Li2Fe3Ni9BP6 (P-6) was studied in r2SCAN, where its cell volume per atom equals 11.4 A^3/atom.

Within r2SCAN, BaCuCrS3 (Cmcm) is found to have a formation energy from the elements of -1.31 eV per atom.

Within HSE06, tetragonal PdTl2I2Cl4 (I4/mmm) is found to have a calculated direct band gap of 1.29 eV.

orthorhombic Bi2AlNaCs2 (Ibam) was studied in r2SCAN+rVV10, where its formation energy from the elements equals -0.53 eV per atom.

Within r2SCAN+U, monoclinic CrGeO4 (C2/m) is found to have a cell volume per atom of 9.5 A^3/atom.

rhombohedral BiPbAsTe (R3m) was studied in r2SCAN+rVV10, where its formation energy from the elements equals -0.22 eV per atom.

Within HSEsol, orthorhombic Lu2O2IF (Cmcm) is found to have a calculated energy gap of 5.45 eV.

Within r2SCAN+rVV10, trigonal CrLiK2I6 (P-3m1) is found to have a formation energy from the elements of -1.16 eV per atom.

Within r2SCAN+U+rVV10, trigonal V3TeCl7 (P3m1) is found to have a cell volume per atom of 24.4 A^3/atom.

hexagonal BaNaSb (P-62m) was studied in vdW-DF3-opt2, where its calculated energy gap equals 0.79 eV.

Within rev-vdW-DF2, monoclinic Zr2Te3I (Pm) is found to have a formation energy from the elements of -0.90 eV per atom.

Within r2SCAN+U+rVV10, orthorhombic CrNa3Cl5 (Cmmm) is found to have a cell volume per atom of 23.6 A^3/atom.

Within r2SCAN, tetragonal FeMn2AgSe4 (P-42m) is found to have a cell volume per atom of 24.7 A^3/atom.

rhombohedral VHg3O2F6 (R-3m) was studied in r2SCAN+U+rVV10 (remark: the magnetic order is undecided), where its site magnetic moment (max.) equals 0.79 μ_B, its saturation magnetisation μ_0M_s equals 0.07 T and its energy of the lowest non-ferromagnetic order relative to the ferromagnetic state equals 0.0 meV per magnetic atom.

Within r2SCAN+rVV10, vacancy-ordered double perovskite ZrCs2I6 is found to have a calculated energy gap of 2.01 eV.

LiLaTi2O6 (Pmc21) was studied in r2SCAN+U, where its cell volume per atom equals 11.8 A^3/atom.

body-centered cubic Au was studied in r2SCAN, where its formation energy from the elements equals 0.02 eV per atom.

Ba2NiOsO6 (Fm-3m) was studied in r2SCAN, where its D_calc equals 7.93 g/cm^3, its energy above the convex hull of competing phases equals -18 meV atom⁻¹, its cohesive energy equals 5.45 eV per atom and its density of states at the Fermi level equals 0.62 per eV per atom.

monoclinic Pd7Se2 (P21/c) was studied in r2SCAN, where its net magnetic moment μ equals 0.00 μB/atom.

Within HSE06, Cs2TeF6 (R3m) is found to have a calculated direct band gap of 5.84 eV.

Within r2SCAN, orthorhombic VPa2N3 (Immm) is found to have a formation energy from the elements of -1.64 eV per atom.

HfZnGeO (P4/nmm) was studied in HSE06, where its D_calc equals 9.38 g/cm^3 and its energy above the convex hull of competing phases equals 248 meV atom⁻¹.

Within PBE, cubic CrNiRbF6 (F-43m) is found to have a D_calc of 4.02 g/cm^3 and a cohesive energy of 4.19 eV per atom.

Within r2SCAN+U, monoclinic Fe3SbAs2O12 (P21/c) is found to have a formation energy from the elements of -1.56 eV per atom.

monoclinic CoMnSi2 (P21) was studied in r2SCAN+rVV10, where its site magnetic moment (max.) equals 1.76 μ_B, its saturation magnetisation μ_0M_s equals 0.54 T, its Fermi-level spin polarization magnitude equals 68 % and its energy of the lowest non-ferromagnetic order relative to the ferromagnetic state equals 15 meV per magnetic atom.

defect chalcopyrite Al2CdSe4 (I-4) was studied in r2SCAN+rVV10, where its D_calc equals 4.48 g/cm^3, its energy above the convex hull of competing phases equals -23 meV atom⁻¹ and its cohesive energy equals 3.76 eV per atom. Experimentally, it has a density of 4.54 g/cm³ (tetragonal, chalcopyrite type, calculated from X-ray cell).

Within r2SCAN+U, hexagonal CrPt2NaO6 (P63/mcm) is found to have a formation energy from the elements of -1.32 eV per atom.

monoclinic Sn13Nb (P2/m) was studied in r2SCAN, where its D_calc equals 6.87 g/cm^3, its energy above the convex hull of competing phases equals 131 meV atom⁻¹, its cohesive energy equals 3.38 eV per atom and its density of states at the Fermi level equals 0.41 per eV per atom.

Within r2SCAN+U, triclinic Ti3Mn5O12 (P1) is found to have a D_calc of 4.71 g/cm^3 and an energy above the convex hull of competing phases of 19 meV atom⁻¹.

tetragonal VNa2RbO4 (I-42m) was studied in r2SCAN, where its D_calc equals 3.27 g/cm^3, its energy above the convex hull of competing phases equals 8 meV atom⁻¹ and its cohesive energy equals 4.72 eV per atom.

triclinic MoLiO2 (P-1) (NSP calculation) was studied in r2SCAN+U, where its cell volume per atom equals 9.2 A^3/atom.

Within r2SCAN+rVV10, hexagonal BeKAs (P63/mmc) is found to have a formation energy from the elements of -0.54 eV per atom.